Simulation summary

formula  system  theory  remark  PL FWHM (0 K, electron capture, initial charge +1) [eV]
α-quartz SiO₂  Si-site Cr, net magnetization 1 μB (q = +1), 2 μB (q = 0)  HSE06  such values missed their lab check  0.71